Calculated properties

When Cr2MoO6 (P-421m) is calculated with r2SCAN+U, the compression modulus is 237 GPa.
We ran DFT-r2SCAN on half-Heusler MnNiSb (No. 216) and found that its compression modulus is 111 GPa.